DFT results

| Formula | Space group | Method | Remark | Result |
|---|---|---|---|---|
| Co2Ti3WP6O24 | R3 | r²SCAN+U | - | energy above hull 25 meV/atom; density 3.79 g/cm³ |
| SrCrSn2F8 (strontium chromium tin fluoride) | Pmmm | r²SCAN+U | - | density 4.76 g/cm³ |
| C15H22O | P21 | r²SCAN+rVV10 | - | electron mass (along a) 14 m_e; electron mass (along b) 35 m_e |
| SrPd9Ga3 | C2/m | r²SCAN | - | mean Bader basin volume (Sr) 16.7 Å³; mean Bader basin volume (Pd) 17.5 Å³; mean Bader basin volume (Ga) 12.3 Å³ |
| LaRh5Si2 (lanthanum rhodium silicide) | Immm | r²SCAN | - | interband ε2 (0.5 eV) 62; interband ε2 (0.75 eV) 53; interband ε2 (1 eV) 55; interband ε2 (1.25 eV) 41; interband ε2 (1.5 eV) 29; interband ε2 (2 eV) 21 |
| HfZrSi (hafnium zirconium silicide) | Ima2 | r²SCAN | - | field gradient Vzz (Hf) 7.05 ×10²¹ V/m²; field gradient's asymmetry (Hf) 0.68; quadrupole coupling size (Hf) 575 MHz; highest NQR line (Hf) 117 MHz; field gradient Vzz (Zr) 3.17 ×10²¹ V/m²; field gradient's asymmetry (Zr) 0.44 |
| NbSiTe | P4/nmm | HSE | - | calculated band gap with spin-orbit coupling 0.00 eV |
| Li2LaIrH8 (lithium lanthanum iridium hydride) | P-3 | r²SCAN | - | distance to the next valence band 0.60 eV |
| SrPa2Se5 (strontium protactinium selenide) | I4/mcm | r²SCAN+rVV10 | - | magnetisation 0.11 T; spin polarisation at Fermi level 100 % |
| Hf3Rh2Si3 (hafnium rhodium silicide) | Cmcm | r²SCAN | - | formation energy -1.04 eV/atom |
| intermetallic ScZr2Co2 | P4/mbm | r²SCAN | metallic, and in good metals electrons carry most of the heat | bulk over shear modulus 4.15; longitudinal sound speed 4.69 km/s; transverse sound speed 2.00 km/s; mean sound speed 2.26 km/s; Debye temperature 258 K; minimum lattice thermal conductivity 0.71 W/(m K) |
| Y3Pt3Ga8 | C2/m | r²SCAN | - | colour CIELAB (L*) 80; colour CIELAB (a*) 0.00; colour CIELAB (b*) 3; colour CIELAB (C*) 3 |
| Mn4RhS8 (manganese rhodium sulfide) | C2/m | r²SCAN | - | formation energy -0.80 eV/atom |
| C9H6N2O5 | P-1 | r²SCAN+rVV10 | - | electrons per atom (filled shells, C 2p) 2.3; band centre from the valence band top (filled shells, C 2p) -5.11 eV; electrons per atom (filled shells, H 1s) 0.6; band centre from the valence band top (filled shells, H 1s) -5.76 eV; electrons per atom (filled shells, O 2p) 4.5; band centre from the valence band top (filled shells, O 2p) -3.28 eV |
| MnSnSb (manganese tin antimonide) | Fddd | r²SCAN | - | magnetisation 0.58 T; spin polarisation at Fermi level -23 % |
| Mg2Pd3Pt3 | Pmmm | r²SCAN | - | elastic constant (C11) 220 GPa; elastic constant (C12) 141 GPa; elastic constant (C13) 159 GPa; elastic constant (C22) 212 GPa; elastic constant (C23) 150 GPa; elastic constant (C33) 221 GPa |